Calculated properties

Pt3S2SeOTe2 (Cm); optPBE-vdW; density of states within about 0.4 eV of the Fermi level: 0.209 states/eV per atom; energy of mixing from Pt3S2Se2Te2 and Pt3S2O2Te2 in the Cm structure: 12.73 meV/atom
ordered AgIn0.5Ga0.5Te2 (I-42m, No. 121); PET-OMat-S (machine-learned potential) (remark: without LO-TO splitting); highest zone-center phonon frequency: 192 cm⁻¹
ordered AlP0.5Sb0.5 (R3m, No. 160), +2.25% strain applied along the [0001] axis; HSE06; lowest optical phonon at the zone centre (negative if imaginary): 49.18 cm⁻¹
ordered Cs0.5K0.5NbO3 (R3m, No. 160); HSE06; mean electron effective mass: 1.51 electron masses
In4GaAl3Sb8 (I-4m2); r²SCAN; lattice constant a: 8.980 Å; lattice constant c: 12.74 Å; density: 5.120 g/cm³; mean distance to the nearest neighbour: 2.721 Å
VPSe (Immm); HSE06; density of states within about 0.2 eV of the Fermi level: 0.145 states/eV per atom; spin polarisation near the Fermi level: 50.49 %; largest spin moment on one atom: 1.175 μB
ZrRuSi2 (R-3m, No. 166); SG4; volume: 15 Å³ per atom
GaBP2 (P3m1); MN15-L; hole mass (harmonic mean over directions): 0.348 m_e